When Ni$_{6}$PSn$_{2}$ in P-62m (on the lattice of Ni6BSn2) is calculated with DFT-PBE, the density of states at the Fermi level is 0.230 states/eV per atom.